{"compound": "Ru4FeAl5", "space_group": "No. 123", "method": "r2SCAN meta-GGA", "remark": "doubtful", "formation energy [eV/atom]": -0.63}
{"compound": "rock salt ScSe", "system": "N substituting for Se (NSe), 1-in-16 replacement", "method": "r2SCAN meta-GGA", "lattice constant a [Å]": 5.424, "average bond length at the dopant site (6 nearest neighbors) [Å]": 2.272, "lattice volume change on a per-atom basis [%]": -2.044}
{"compound": "CoCu2Al4(010)", "space_group": "No. 8", "system": "film 6.9 angstroms in thickness", "method": "HISS", "computed band gap [eV]": 0.00}
{"compound": "Mg4Sc5Ni", "space_group": "No. 123", "system": "Cd substituting for Mg (CdMg) (site 1 of 2), doped with 25% cadmium", "method": "HSE06 hybrid DFT", "remark": "doubtful: a missing or small moment may come from starting with too little spin, or none", "M_tot per cell [μB]": 0.066, "maximum atom-resolved spin moment [μB]": 0.016}
{"compound": "SrMg2Zn2Ge2", "space_group": "No. 166", "system": "Li substituting for Zn (LiZn), 1-in-8 replacement", "method": "DFT (PBEsol)", "remark": "doubtful", "near-Fermi-level density of states (DOS, window half-width ≈ 0.4 eV) [states/eV per atom]": 0.244}
{"compound": "MnFeAl2", "space_group": "Cmcm", "system": "(110) surface, 4.1 Å film", "method": "r2SCAN meta-GGA", "remark": "doubtful", "WF [eV]": 4.51}
{"compound": "HfZrNbN3", "space_group": "No. 187", "system": "neutral vacant N site (VN) (next to 3 Nb and 3 Zr), 48 atoms per supercell", "method": "r2SCAN meta-GGA", "mean radial displacement of the defect's first coordination shell (positive outward) [Å]": 0.013, "maximum change in position of a host atom [Å]": 0.057}
{"compound": "KInGe2O6(001)", "space_group": "No. 15", "system": "film 10.9 angstroms in thickness", "method": "HSE06 hybrid DFT", "computed band gap [eV]": 3.03}
{"compound": "InAu2SnBi", "space_group": "C2/m", "system": "(010) surface, 8.9 Å film", "method": "DFT (PBEsol)", "WF [eV]": 4.29}
{"compound": "TiCo2Al2(11-20)", "space_group": "No. 160", "system": "film 5.5 angstroms in thickness", "method": "DFT (PBEsol)", "remark": "doubtful: the cells may differ in a second way, such as a distortion that only some of them made, so their differences needn't come from the stated change", "net spin moment [μB/atom]": 0.15}
{"compound": "InSiTe3", "system": "nanosheet", "method": "GLLB-SC", "hole effective mass (harmonic mean over directions) [mₑ]": 0.358}
{"compound": "Li2TiF6", "space_group": "No. 162", "system": "O substituting for F (OF), doped with 2.78% oxygen", "method": "DFT (PBEsol)", "lattice constant a [Å]": 4.893, "lattice parameter c [Å]": 4.432, "average bond length at the dopant site (3 nearest neighbors) [Å]": 1.998, "lattice volume change on a per-atom basis [%]": 0.316}